orthorhombic Al₄As₃Ga₄P₅ (Pmm2), neutral P-on-Ga antisite defect (site 2 of 4), 32-atom supercell | HSE | computed energy gap between occupied and unoccupied states: 0.000 eV | highest spin moment of any atom: 0.000 Bohr magnetons
tetragonal Ag₂F₂SeSr₂Te (P4mm), K dopant on a Sr site (site 1 of 2), 1 of 8 replaced | HSE | computed energy gap between occupied and unoccupied states: 0.000 eV
In2Al2As3Sb (Amm2) | rVV10 | computed energy gap between occupied and unoccupied states: 0.145 eV
trigonal Al₆AsIn₂Sb₇ (P3m1), Ge dopant on an In site (next to 3 As and 1 Sb), 1 of 6 replaced | M06-SX | computed energy gap between occupied and unoccupied states: 0.000 eV
monoclinic AlGe₈Sn₅Te₁₄ (Cm), intermediate pair | GGA-PBEsol | computed energy gap between occupied and unoccupied states: 0.000 eV
monoclinic KTe₅Tl (Cm), Si dopant on a Tl site, 1 of 4 replaced | r²SCAN | computed energy gap between occupied and unoccupied states: 0.000 eV
triclinic CuWO4 (P-1), Ta substituting for W, 1 in 4 | PBE0-1/3 (remark: not the ground state) | computed energy gap between occupied and unoccupied states: 2.809 eV | total magnetization of the cell: 3 Bohr magnetons | highest spin moment of any atom: 0.818 Bohr magnetons
rhombohedral Ge₂Sr (R3̄m) | r²SCAN | computed energy gap between occupied and unoccupied states: 0.000 eV